Simulation summary

ScSnSbS$_{5}$ in P6$_{3}$mc, No. 186 by r2SCAN+rVV10 -> volume 23.8 Å³/atom